## Al1 As1 In2 Sb2 in P3m1, biaxially strained by +3% in the (0001) plane
HSE results
calculated direct band gap: 0.208 eV